First-principles data

## SrBe2SiO5 (P31c)
r2SCAN meta-GGA results
elastic shear modulus: 94 GPa
elastic modulus: 232 GPa

## CaLuTiO4F (Pnma)
HSE06 hybrid DFT results
calculated E_gap: 5.23 eV